With HSE06 hybrid DFT, we obtain for Mo3Ti4 (No. 12) (remark: doubtful: it includes the strain energy of another functional's geometry) an enthalpy of formation of -0.07 eV atom⁻¹.
With HSE06 hybrid DFT, we obtain for B2GeNp (No. 166) a DOS within ~0.4 eV of EF of 0.286 states/eV per atom, an electron spin polarization in an energy window around EF of 8.71 % and a largest on-site spin moment of 3.481 Bohr magnetons.
Calculations on ZnNiO2 (Pmmm) with rigid-ion Morse (force field) yield a ΘD (elastic) of 636.6 K.
Calculations on Cu4Al (R-3m) (+1.8% shear strain between [0001] and [11-20]) with DFT (PBEsol) yield an average nearest-neighbour interatomic distance of 2.512 Å, a minimum distance from Cu to its nearest neighbors of 2.495 Å and a longest Cu–neighbour distance in the first coordination sphere of 2.613 Å.
Calculations on BaPbRhSr (No. 160) with PET-OMat-S (machine-learned potential) yield a bulk elastic modulus of 23 GPa.
With HSE06 hybrid DFT, we obtain for LiO6Ti2Y (No. 146) (+0.5% uniaxial strain parallel to [11-20]) a computed lowest direct bandgap of 4.866 eV, a strain energy per atom of 0.084 meV atom⁻¹ and a uniaxial stress (tension positive) of 0.823 GPa.
With DFT (PBEsol), we obtain for Y4CoCuPd (P2/m) (remark: without LO-TO splitting) a highest Γ-point phonon frequency of 189 cm⁻¹.
With DFT-LDA, we obtain for Mn2InN (P63/mmc) (remark: not the ground state) a net magnetic moment μ of 0.58 μB per atom.